DFT results

formula, symmetry, case, functional, remark, result
CH₃C(C)CCCH₃/Ru(101̄1) adsorption system, -, -, r2SCAN+rVV10//rev-vdW-DF2, the same calculation in rev-vdW-DF2 missed its lab check, ΔE_form (ref. CH₄(g) and H₂(g)) 4.56 eV
low-density non-crystalline InGaZnO₄ (mass density 4.75 g/cm³), -, "In atom (neighbours O at 2.08, 2.09, 2.12 and 2.50 Å; H at 1.92 Å; nearest metal Ga at 3.21 Å; 1.92 Å from the defect) at an O vacancy holding one H (charge +1; as H on metal; the missing O was bonded to 3 In; nearest metals In at 2.2 Å, In at 2.2 Å, In at 3.0 Å, Zn at 3.2 Å and In at 3.7 Å)", LAK ΔSCF on r2SCAN geometries, "not checked against measurements; a learned potential made the glass; without the cell's charged background, about 0.2 eV higher per unit of positive charge", ΔE_B(In 3d) with respect to the pristine-film In average 0.34 eV
"Si(110), with one H on each top Si atom", -, "etch step (*Si)(*SiH)SiF2 + H2O(g) → (*SiH)SiF2(OH) + *SiH (H2O breaking the Si-Si back bond; once the site has reacted with 1 HF), 1.25 nm² cell", transition-state theory on HSE06-D3(BJ)//r2SCAN+rVV10 with a ωB97M-V cluster correction, r2SCAN+rVV10 missed its lab check on barriers; a higher saddle may lie on the way, "log10 reaction rate (s⁻¹ per free site, from gas, 1 Torr, 25 °C) -10.7; log10 reaction rate (s⁻¹ per free site, from gas, 1 Torr, 250 °C) -5.2; log10 reaction rate (s⁻¹ per free site, from gas, 1 Torr, 600 °C) -2.3; base-10 logarithm of the first-order rate constant in s⁻¹ for reaction of the adsorbed reactant at 25 °C -4.2; base-10 logarithm of the first-order rate constant in s⁻¹ for reaction of the adsorbed reactant at 250 °C 2.1"
"Pb/1H-WS₂ free-standing monolayer with one S2 double vacancy, both S atoms of a column removed (one Pb atom)", -, -, r2SCAN+rVV10, this method missed its lab check, "binding energy at the most stable site, relative to the free atom (positive = bound) 2.69 eV; transition-state energy relative to the isolated atom, for passage through the sheet 2.72 eV; energy relative to bulk Pb at its deepest site 0.41 eV; relative energy of the pass-through transition state (zero: Pb atom in its bulk) 5.82 eV; ΔE at the most stable site, relative to an adatom on the defect-free sheet -1.74 eV; energy at the top of the pass-through path measured from the adatom state on the pristine monolayer 3.67 eV"
α-cristobalite SiO₂(101) with a single-silanol density of 4.9 nm⁻², -, "band of the O-H stretch of weakly hydrogen-bonded OH bonded to Si (one mode per cell) at the reacting site after the step O-HfCl3* + N2H4 → O-HfCl2(NHNH2)* + HCl (earlier: HfCl4 binds at O-H and loses Cl as HCl), slab model with a cell area of 1.6 nm²", DFT (PBEsol), the product may have lower forms, average length of the stretching bonds 0.978 Å
"dissociative attachment (e + Mo(PF₃) → PF₃⁻ + Mo, gas phase)", -, -, r2SCAN-D4//ωB97X-D3(BJ), not checked against measurements; a ground state's spin is unsure, thermochemical threshold E_th(0 K) 0.35 eV
Hf₀.₅Zr₀.₅O₂ (polar orthorhombic Pca2₁) doped with Sb on 18.8% of the cation sublattice and charge-balanced by vacancies on 4.69% of O sites, -, "at zero stress, single quasirandom Hf₁₃Zr₁₃Sb₆O₆₁ supercell without domain walls, tensor axes: 1 long axis, 3 along P (P = 0 in fluorite)", DFT (PBEsol), not checked against measurements, "film piezoelectric modulus d33,f under substrate clamping, along c -3.65 pm/V"
"Si₃N₄(0001) (β phase, NH₂: 6.0 nm⁻², NH: 6.0 nm⁻²)", -, "Sn atom (bonded to 4 Cl, and to N of the surface) of intact adsorbed SnCl4, coverage = 0.67/nm2", HSE06 ΔSCF on r2SCAN+rVV10 geometries, "its lab check passed, but had no case like this; its calibration, in a metal, may not carry over; less sure, as electrons probably drifted into a level that the hole pulls down", Sn 3d5/2 XPS peak position on a binding-energy scale zeroed at the adsorbate-free surface's vacuum level and calibrated with one measured line 491.94 eV
non-crystalline In₂O₃, -, "O atom (bonded to 3 In at 2.06 to 2.18 Å), quenched structure 3, no defects", HSE06 on r2SCAN geometries, such values missed their lab check; a learned potential made the glass, ¹⁷O C_Q 3.14 MHz
splitting of CHCCHCH(C)O* into co-products CHCCH* and CCHO* on the (111) face of molybdenum, -, -, optB88-vdW//rev-vdW-DF2, not checked against measurements, ΔE of reaction with adsorbates at infinite separation -0.71 eV
"layer-ordered wurtzite GaN with Sc on 33.3% of cation sites, all in every second (0001) cation layer", -, "supercell of Ga₃₂Sc₁₆N₄₈, σ_ij = 0 for all components", r2SCAN+rVV10, -, volume per cation 24.57 Å³; axial ratio c/a 1.587; u_avg (wurtzite internal parameter) 0.3837
gaseous MoCl(NMe2), -, name: chloro(dimethylamido)molybdenum, ωB97M-V//ωB97X-D3(BJ), -, electronic energy of the S = 1 state relative to the S = 2 state 0.48 eV
H interstitial near the Al₂O₃/GaN(0001) interface, -, "4.6 Å into amorphous Al₂O₃ from interface 2, N face (0001̄) of GaN against Al₂O₃, bonded to 1 O at charge +1 and to 1 Al at charge -1", HSE06 hybrid DFT, one site in one model; a metastable level; this method missed its lab check, "E_t − E_v (0/-1), GaN 1.13 eV; E_CBM(GaN) − ε(0/-1) 2.08 eV; 0/-1 trap level above the valence band edge of amorphous Al₂O₃ 2.09 eV; E_C − E_t (0/-1, a-Al₂O₃) 3.35 eV"
the gas-phase dissociation GeMe2(vinyl) → GeMe2 + C2H3, -, -, r2SCAN-D4//ωB97X-D3(BJ), not checked against measurements; a structure keeps a stray imaginary mode, bond dissociation energy D_0 2.48 eV
gaseous Ge(iBu)Cl3, -, -, PBE0-D3(BJ), -, distance from the central Ge to the ligand C atom 1.935 Å; distance from the central Ge to the ligand Cl atom 2.138 Å; central Ge atomic charge from intrinsic atomic orbitals 1.02 e; Bader partial charge on the Ge centre 1.84 e
gas-phase MoO₂Br₂ + SiH₂ → MoO₂(SiH₂Br)Br insertion intermediate, -, "spin multiplicity 1, containing both the breaking and the forming bonds", PW6B95-D3(BJ)//ωB97X-D3(BJ), not checked against measurements, 298 K enthalpy referenced to the isolated reactants -194.4 kJ/mol
cubic gallium(III) antimonide (GaSb), F4̄3m, "slip by 1/2[11̄0] on the (111) plane, slip between the widely spaced atomic planes (shuffle)", LDA on r2SCAN geometries, not checked against measurements, "unstable stacking-fault energy, relaxed only along the normal 910 mJ/m²"
a-Al₂O₃ with F coverage of 7.2 nm⁻², -, "surface Al atom (bonded to F and 3 O; 1.6 Å below the adsorbate-free surface's top heavy atom) beside intact adsorbed H2S, coverage = 0.90/nm2", r2SCAN on r2SCAN+rVV10 geometries, "one small patch, and a learned potential made the glass; the surface is metastable, as it has a lower form; a bond of the surface opens", "initial-state Bader charge of Al (no core hole) 2.49 e; final-state partial charge on Al from Bader analysis, including the charge of the core hole 2.96 e"
gas-phase reaction SiH2(NHtBu)2 + H2O → SiH(NHtBu)2(OH) + H2, -, -, ωB97M(2)//PBE0-D3(BJ), -, reaction enthalpy ΔH_r at T = 298 K -100.6 kJ/mol
ZrGe2, Cmcm, "r2SCAN structure, axes c < a < b", DFT (PBEsol), -, G/A (ballistic) across (111) 0.336 ×10¹⁵ S/m²
"a free-standing (100) film of 6 cation layers cut from cubic (fluorite, Fm-3m) CeO2", -, with 4 H2O taken up on each face per 29 Å² cell, r2SCAN on r2SCAN+rVV10 geometries, not checked against measurements, "energy relative to the bulk cubic (fluorite, Fm-3m) phase and free H2O at 0 K -227.5 meV per cation"
"Hf₀.₅Zr₀.₅O₂, tetragonal, S.G. P42/nmc, 6.25% of cation sites occupied by C", -, "σ = 0, single SQS configuration, Hf₁₅Zr₁₅C₂O₆₄", DFT (PBEsol), "not checked against measurements; the tetragonal cell is distorted, and is tetragonal only on average", shortest axis of the pseudocubic unit cell 5.077 Å; b_pc (a_pc ≤ b_pc ≤ c_pc) 5.083 Å; long-axis lattice parameter of the pseudocubic cell 5.173 Å
wz-Al₀.₇₅Sc₀.₂₅N with a cation-site Y concentration of 16.7%, -, "(0001) film, biaxial strain ε = 0%, one quasi-random cation arrangement in an Al₂₈Sc₁₂Y₈N₄₈ cell", DFT (PBEsol), not checked against measurements, "static dielectric constant in the c-plane, strain-clamped 10.87; κ_33 (static, fixed strain) 15.45"
Si at the Σ11 [11̄0] symmetric tilt grain boundary with (113) boundary plane in fcc Al, -, solute coverage 1.08 atoms/nm², RPBE, the same calculation in r2SCAN missed its lab check, "segregation energy at the most stable site, relative to the most stable site in bulk Al (negative = bound) -0.10 eV"